Q: What does r2SCAN give for ScIn(AsO4)2 (I-4m2)?
A: The scandium 3d occupation number per atom is 1.1, the normalized first moment of the occupied Sc 3d projected density of states about the VBM is -2.57 eV, the indium 5s occupation number per atom is 0.5, the normalized first moment of the occupied In 5s projected density of states about the VBM is -5.28 eV, the indium 5p occupation number per atom is 0.7 and the normalized first moment of the occupied In 5p projected density of states about the VBM is -3.69 eV.

Task: estimate the r²SCAN+U result for Ru$_4$CuBa$_{10}$O$_{20}$ (#87).
Answer: barium 5p occupation number per atom 5.9, normalized first moment of the occupied Ba 5p projected density of states about the VBM -12.15 eV, copper 3d occupation number per atom 9.2, normalized first moment of the occupied Cu 3d projected density of states about the VBM -4.60 eV, ruthenium 4d occupation number per atom 5.7 and normalized first moment of the occupied Ru 4d projected density of states about the VBM -4.37 eV

Q: What does r2SCAN give for Sn$_4$CuS$_8$ (#216)?
A: The copper 3d occupation number per atom is 9.7, the occupied Cu 3d band center relative to the Fermi level is -2.71 eV, the tin 5s occupation number per atom is 1.3, the occupied Sn 5s band center relative to the Fermi level is -8.84 eV, the tin 5p occupation number per atom is 1.9 and the sulfur 3p occupation number per atom is 4.6.

Task: estimate the r2SCAN result for Ga$_2$Sr$_5$N$_4$ (#64).
Answer: gallium 4s occupation number per atom 1.1, occupied Ga 4s band center relative to the Fermi level -6.22 eV, gallium 4p occupation number per atom 1.6, occupied Ga 4p band center relative to the Fermi level -2.48 eV, nitrogen 2p occupation number per atom 4.6 and occupied N 2p band center relative to the Fermi level -2.21 eV

Task: estimate the r2SCAN result for ScHf2Zn9 (R-3m).
Answer: scandium 3d occupation number per atom 2.2, occupied Sc 3d band center relative to the Fermi level -1.53 eV, hafnium 5d occupation number per atom 3.7, occupied Hf 5d band center relative to the Fermi level -1.82 eV, zinc 3d occupation number per atom 10 and occupied Zn 3d band center relative to the Fermi level -7.61 eV

Q: What does r²SCAN+rVV10 give for C$_6$H$_{18}$MnN$_4$Se$_3$Sn (#2)?
A: The selenium 4p occupation number per atom is 4.7 and the normalized first moment of the occupied Se 4p projected density of states about the VBM is -2.10 eV.

Q: What does r2SCAN give for Cu$_2$LuSi$_2$ (#139)?
A: The lutetium 5d occupation number per atom is 2.4, the occupied Lu 5d band center relative to the Fermi level is -3.38 eV, the lutetium 4f occupation number per atom is 14, the occupied Lu 4f band center relative to the Fermi level is -5.12 eV, the copper 3d occupation number per atom is 9.7 and the occupied Cu 3d band center relative to the Fermi level is -4.05 eV.

Task: estimate the r²SCAN+U result for CaNiVO(PO4)2 (Pnma).
Answer: nickel 3d occupation number per atom 8.2, normalized first moment of the occupied Ni 3d projected density of states about the VBM -3.11 eV, vanadium 3d occupation number per atom 2.9, normalized first moment of the occupied V 3d projected density of states about the VBM -3.33 eV, phosphorus 3p occupation number per atom 1.0 and normalized first moment of the occupied P 3p projected density of states about the VBM -6.12 eV

Q: What does r2SCAN give for Zn$_3$WZr$_4$ (#123)?
A: The zirconium 4d occupation number per atom is 3.4, the occupied Zr 4d band center relative to the Fermi level is -1.66 eV, the tungsten 5d occupation number per atom is 5.1, the occupied W 5d band center relative to the Fermi level is -1.53 eV, the zinc 3d occupation number per atom is 9.9 and the occupied Zn 3d band center relative to the Fermi level is -7.15 eV.

Q: What does r²SCAN+U give for Co$_6$Ba$_4$F$_{19}$ (#5)?
A: The barium 5p occupation number per atom is 6.0, the normalized first moment of the occupied Ba 5p projected density of states about the VBM is -13.15 eV, the cobalt 3d occupation number per atom is 7.3, the normalized first moment of the occupied Co 3d projected density of states about the VBM is -4.05 eV, the fluorine 2p occupation number per atom is 5.7 and the normalized first moment of the occupied F 2p projected density of states about the VBM is -6.27 eV.

Task: estimate the r2SCAN result for Ga$_3$Ir$_2$Hf$_3$ (#189).
Answer: gallium 4p occupation number per atom 2.3 and occupied Ga 4p band center relative to the Fermi level -3.20 eV

Q: What does r2SCAN give for NiAu3As8 (R-3)?
A: The nickel 3d occupation number per atom is 8.7, the occupied Ni 3d band center relative to the Fermi level is -2.67 eV, the gold 5d occupation number per atom is 9.3, the occupied Au 5d band center relative to the Fermi level is -5.72 eV, the arsenic 4s occupation number per atom is 1.8 and the occupied As 4s band center relative to the Fermi level is -11.18 eV.

Task: estimate the r2SCAN result for SnHf$_3$B (#63).
Answer: hafnium 5d occupation number per atom 3.0, occupied Hf 5d band center relative to the Fermi level -2.06 eV, tin 5s occupation number per atom 1.3, occupied Sn 5s band center relative to the Fermi level -8.05 eV, tin 5p occupation number per atom 3.0 and occupied Sn 5p band center relative to the Fermi level -2.88 eV

Task: estimate the r2SCAN result for BaInSn6 (Amm2).
Answer: barium 5p occupation number per atom 6.0, occupied Ba 5p band center relative to the Fermi level -13.98 eV, indium 5s occupation number per atom 1.4, occupied In 5s band center relative to the Fermi level -4.79 eV, indium 5p occupation number per atom 1.8 and occupied In 5p band center relative to the Fermi level -3.63 eV

Q: What does r²SCAN+rVV10 give for BeCs$_2$Te$_2$ (#72)?
A: The cesium 5p occupation number per atom is 6.0, the normalized first moment of the occupied Cs 5p projected density of states about the VBM is -8.64 eV, the tellurium 5s occupation number per atom is 1.7, the normalized first moment of the occupied Te 5s projected density of states about the VBM is -9.96 eV, the tellurium 5p occupation number per atom is 4.8 and the normalized first moment of the occupied Te 5p projected density of states about the VBM is -1.34 eV.

Task: estimate the r2SCAN result for Cu9GaAl2 (P4/mmm).
Answer: aluminum 3p occupation number per atom 2.7 and occupied Al 3p band center relative to the Fermi level -4.14 eV

Task: estimate the r²SCAN+U result for Mn$_2$OF$_3$ (#63).
Answer: manganese 3d occupation number per atom 5.0, normalized first moment of the occupied Mn 3d projected density of states about the VBM -3.32 eV, oxygen 2p occupation number per atom 5.1, normalized first moment of the occupied O 2p projected density of states about the VBM -3.37 eV, fluorine 2p occupation number per atom 5.7 and normalized first moment of the occupied F 2p projected density of states about the VBM -5.35 eV

Task: estimate the r²SCAN+U+rVV10 result for RbNiI3 (P63/mmc).
Answer: rubidium 4p occupation number per atom 6.0, normalized first moment of the occupied Rb 4p projected density of states about the VBM -10.59 eV, nickel 3d occupation number per atom 8.5, normalized first moment of the occupied Ni 3d projected density of states about the VBM -3.81 eV, iodine 5p occupation number per atom 5.5 and normalized first moment of the occupied I 5p projected density of states about the VBM -1.76 eV

Task: estimate the r²SCAN+U result for FeRhF6 (P-31c).
Answer: iron 3d occupation number per atom 5.5, normalized first moment of the occupied Fe 3d projected density of states about the VBM -6.83 eV, rhodium 4d occupation number per atom 7.0, normalized first moment of the occupied Rh 4d projected density of states about the VBM -1.84 eV, fluorine 2p occupation number per atom 5.6 and normalized first moment of the occupied F 2p projected density of states about the VBM -4.35 eV

Task: estimate the r2SCAN result for Zn$_6$RuCa$_2$ (#164).
Answer: ruthenium 4d occupation number per atom 8.1, occupied Ru 4d band center relative to the Fermi level -1.59 eV, zinc 3d occupation number per atom 10 and occupied Zn 3d band center relative to the Fermi level -7.38 eV

Q: What does r2SCAN give for Rb2Mg(H2P2O7)2·2H2O (P-1)?
A: The rubidium 4p occupation number per atom is 6.0, the normalized first moment of the occupied Rb 4p projected density of states about the VBM is -7.96 eV, the hydrogen 1s occupation number per atom is 0.4, the normalized first moment of the occupied H 1s projected density of states about the VBM is -6.79 eV, the phosphorus 3p occupation number per atom is 1.1 and the normalized first moment of the occupied P 3p projected density of states about the VBM is -5.10 eV.

Q: What does r²SCAN+rVV10 give for C$_{15}$H$_{15}$BrO$_3$ (#4)?
A: The carbon 2p occupation number per atom is 2.8, the normalized first moment of the occupied C 2p projected density of states about the VBM is -4.47 eV, the hydrogen 1s occupation number per atom is 0.7, the normalized first moment of the occupied H 1s projected density of states about the VBM is -4.99 eV, the oxygen 2p occupation number per atom is 4.4 and the normalized first moment of the occupied O 2p projected density of states about the VBM is -3.52 eV.

Task: estimate the r2SCAN result for Mo$_2$NbZr (#123).
Answer: zirconium 4d occupation number per atom 3.0, occupied Zr 4d band center relative to the Fermi level -1.65 eV, niobium 4d occupation number per atom 4.2, occupied Nb 4d band center relative to the Fermi level -2.00 eV, molybdenum 4d occupation number per atom 5.3 and occupied Mo 4d band center relative to the Fermi level -1.69 eV

Q: What does r2SCAN give for ordered Ba$_{0.5}$Sr$_{0.375}$Ca$_{0.125}$ (#12)?
A: The barium 5p occupation number per atom is 6.0 and the occupied Ba 5p band center relative to the Fermi level is -14.58 eV.